DFT results

The band of the C-O stretch of CO bonded to three Rh (one mode per cell) at the reacting site after the step Ni(CO)4 → Ni(CO)3* + CO* on adsorbate-free Rh(111) (simulation cell of 1.0 nm²) was studied in DFT (PBEsol) (remark: the product may have lower forms), where its mean internuclear distance r of the bonds taking part in the stretch equals 1.193 Å.

Within r2SCAN+rVV10, the band of the O-H stretch of OH bonded to La (one mode per cell) at the reacting site before the step La-O-H* + HfCl4 → La-O-HfCl3* + HCl (earlier: LaCp3 binds at O-H and loses Cp as CpH, then H2O replaces the grafted group's Cp with OH, releasing CpH (twice)) on α-cristobalite SiO2(101) with 4.9 single silanols per nm² (1.6 nm² cell) (remark: other bonds also changed, which the equation doesn't show) is found to have a mean internuclear distance r of the bonds taking part in the stretch of 0.957 Å and a k∥ (Cartesian, interatomic, along the bond) of 51.5 eV/Å².

The band of the C-H stretch of CH3 bonded to N (the highest in wavenumber of 3 such; 2 modes per cell) at the reacting site after the step N-H* + Hf(NMe2)4 → N-Hf(NMe2)3* + HNMe2 on amorphous Si3N4 with 4.3 NH2 and 4.3 NH per nm² (1.2 nm² cell) was studied in DFT (PBEsol) (remark: one small patch, and a learned potential made the glass; the product may have lower forms), where its mean internuclear distance r of the bonds taking part in the stretch equals 1.104 Å.

The band of the Ga-O stretch of O bonded to Ga and Ti (mixed with the Ti-O stretch of OH bonded to Ga and Ti; Ti-Cl stretch of Cl bonded to Ti; one mode per cell) at the reacting site after the step O-H* + TiCl4 → O-TiCl3* + HCl on amorphous InGaZnO4 with 6.9 OH per nm² (1.2 nm² cell) was studied in rev-vdW-DF2 (remark: one small patch, and a learned potential made the glass; the product may have lower forms), where its mean internuclear distance r of the bonds taking part in the stretch equals 1.895 Å.

Within rev-vdW-DF2, the band of the O-H stretch of hydrogen-bonded OH bonded to two Al (2 modes per cell) at the reacting site after the step O-SiMe3* + TiCl4 → O-TiCl3* + SiMe3Cl (earlier: SiMe3(NMe2) binds at O-H and loses NMe2 as HNMe2) on hydroxylated (0001) surface of α-Al2O3 at a bridging OH coverage of 15.3 nm⁻² (simulation cell of 1.4 nm²) (remark: the product may have lower forms) is found to have a mean internuclear distance r of the bonds taking part in the stretch of 0.975 Å.

Within DFT (PBEsol), the band of the Mo-F stretch of F bonded to Mo and Ru (the higher in wavenumber of 2 such; one mode per cell) at the reacting site after the step MoF6 → MoF5* + F* on adsorbate-free Ru(0001) (simulation cell of 1.0 nm²) (remark: the product may have lower forms) is found to have a mean internuclear distance r of the bonds taking part in the stretch of 1.976 Å.

The band of the antisymmetric Mo-O stretch of O bonded to Al and Mo (mixed with the Al-O stretch of O bonded to Al and Mo; one mode per cell) at the reacting site after the step MoO2Cl2 → MoO2Cl* + Cl* on adsorbate-free Al(111) (simulation cell of 1.1 nm²) was studied in r2SCAN+rVV10 (remark: the product may have lower forms), where its mean internuclear distance r of the bonds taking part in the stretch equals 1.849 Å, its k∥ (Cartesian, interatomic, along the bond) equals 19.0 eV/Å² and its contribution of the assigned motion to the band equals 65 %.

Within DFT (PBEsol), the band of the symmetric W-N stretch of N bonded to two C and two W (mixed with the motion of the slab's own bonds; one mode per cell) at the reacting site after the step SiMe3(NMe2) → SiMe3* + NMe2* on adsorbate-free W(110) (simulation cell of 1.1 nm²) (remark: the product may have lower forms) is found to have a mean internuclear distance r of the bonds taking part in the stretch of 2.199 Å.

The band of the symmetric Mo-N stretch of N bonded to two C and two Mo (mixed with the motion of the slab's own bonds; one mode per cell) at the reacting site before the step NMe2* → MeN=CH2* + H* (earlier: NMe2 is adsorbed alone) on adsorbate-free Mo(110) (simulation cell of 1.1 nm²) was studied in rev-vdW-DF2, where its mean internuclear distance r of the bonds taking part in the stretch equals 2.205 Å.

Within DFT (PBEsol), the band of the O-H stretch of OH bonded to two Hf (one mode per cell) at the reacting site before the step O-H* + SiMe3(NMe2) → O-SiMe3* + HNMe2 on amorphous HfO2 surface with 6.7 OH groups per nm² (simulation cell of 1.2 nm²) (remark: one small patch, and a learned potential made the glass) is found to have a mean internuclear distance r of the bonds taking part in the stretch of 0.969 Å.

The band of the Mo-O stretch of O bonded to Mo (one mode per cell) at the reacting site after the step MoO2Cl* → MoO2* + Cl* (earlier: MoO2Cl2 dissociates at its bond to Cl) on adsorbate-free Ir(111) (simulation cell of 1.0 nm²) was studied in rev-vdW-DF2 (remark: the product may have lower forms), where its mean internuclear distance r of the bonds taking part in the stretch equals 1.706 Å.